First-principles data

According to r²SCAN, Au1 Pt2 Y3 (space group #123) (remark: metallic, and in good metals electrons carry most of the heat) has a B/G of 2.96, a longitudinal sound velocity vL of 3.85 km s⁻¹, a transverse sound velocity of 1.86 km s⁻¹, a mean sound velocity vm of 2.09 km s⁻¹, a θD of 222 K and a κ_min of 0.54 W/mK.
At the r2SCAN+U level, Ca2 Ni1 O6 Te1 (space group #14) shows a B/G of 2.05, a longitudinal sound velocity vL of 6.93 km s⁻¹, a transverse sound velocity of 3.77 km s⁻¹, a mean sound velocity vm of 4.20 km s⁻¹, a θD of 553 K and a κ_min of 1.6 W/mK.